DFT results

At the r2SCAN+rVV10 level, orthorhombic IrF4 (iridium tetrafluoride) (Cmce, No. 64) shows an energy above the hull (EAH) of 43 meV per atom, a cohesion energy of 3.78 eV atom⁻¹, a crystal density of 7.34 g/cm3, a SOC-corrected formation energy of -1.585 eV atom⁻¹ and a binding energy per atom relative to free atoms (SOC included) of 3.67 eV atom⁻¹.